Mg6GaGe2 (Immm); r2SCAN; width of the energy range where the principal components of Re ε differ in sign 0.00 eV; absorptive part ε_2 of the interband dielectric function averaged from 800 to 2500 nm 8.8
trigonal Sr2AuIn6 (P-3m1); r2SCAN; width of the energy range where the principal components of Re ε differ in sign 0.00 eV; absorptive part ε_2 of the interband dielectric function averaged from 800 to 2500 nm 50